substitutional Sn at the Ni site 4.2 Å below the Al/Ni-terminated NiAl(110) surface by rev-vdW-DF2 => z(Sn) − z(top atoms of clean surface) -4.02 Å, deviation of the tin atom from the regular lattice position 0.13 Å, d_min(Sn–Al) 2.65 Å, d_min(Sn–Ni) 2.76 Å, QTAIM charge of Sn -1.06 e, largest shift in a host atom's position 0.34 Å